DFT results

We ran HISS on the (0001) hexagonal LaH3O3 surface (3.8 Å slab) and found that its computed Eg (direct) is 6.723 eV.
We ran HSE06+D3 on InGa5TeSe5 in Cm and found that its computed Eg (direct) is 1.565 eV.
When the (0 1 0) monoclinic HfTlS2F surface in P21/m (3.6 Å slab) is calculated with HSE12, the computed Eg (direct) is 3.324 eV.
When the (1 0 1) tetragonal scheelite bismuth orthovanadate surface (14.0 Å slab) is calculated with r2SCAN+D3(BJ)-ATM, the computed Eg (direct) is 2.665 eV.
We ran HSE03 on the (0 1 0) orthorhombic TiSi2C3 surface in Imm2 (9.6 Å slab) and found that its computed Eg (direct) is 0.859 eV.
When the (0 1 0) monoclinic Be2MgTe3 surface in Cc (6.3 Å slab) is calculated with HSE06, the computed Eg (direct) is 2.685 eV.
When orthorhombic HgCd2S2Te in Imm2 is calculated with HISS, the computed Eg (direct) is 1.222 eV.
When the (1 1 0) triclinic ThCs2H2S4 surface in P-1 (13.1 Å slab) is calculated with PBEsol, the computed Eg (direct) is 2.504 eV.